Computed values

formula; case; method; remark; result
interstitial B at the coincidence interface of tetragonal MoSi2(110) with N-terminated WC-type TaN(0001); one solute atom per 0.71 nm², matched at 4:9 surface cells, rotated by 0.1°, TaN strained by 2.8% and 2.5%; DFT (PBEsol); "the same calculation in r2SCAN missed its lab check; an idealized interface, with no sites tried inside the TaN; the fracture surfaces are metastable"; free-surface minus interface segregation energy per solute atom (Rice-Wang, negative = embrittling), with the solute on the MoSi2 fracture surface 0.46 eV
Cu at the coincidence interface between Ru(0001) and β-Si3N4(0001); 1.58 nm² of interface per solute atom, surface cell ratio 25:3, relative rotation 30°, residual Si3N4 strain 2.6% / 2.6%; r2SCAN meta-GGA; "this method missed its lab check; an idealized interface, with no sites tried inside the Si3N4; the fracture surfaces are metastable; includes a transfer of charge that parted faces wouldn't have"; "free-surface minus interface segregation energy per solute atom (Rice-Wang, negative = embrittling), with the solute on the Si3N4 fracture surface 0.51 eV; change in interfacial work of separation ΔW_sep per area, solute on the Si3N4 side after fracture 0.05 J/m²"